DFT results

PtPd3Te4Se4 (space group Cm, no. 8) by HSE06+D3(BJ) (remark: doubtful: it includes the strain energy of another functional's geometry) → energy of mixing from PtPd3Te8 and PtPd3Se8 in the C2/m structure -6.227 meV/atom
PtPd3Te2Se6 (space group P1, no. 1) by PET-MAD-S 1.6 (machine-learned potential) (remark: doubtful: it includes the strain energy of another functional's geometry) → energy of mixing from PtPd3Te8 and PtPd3Se8 in the C2/m structure -0.128 meV/atom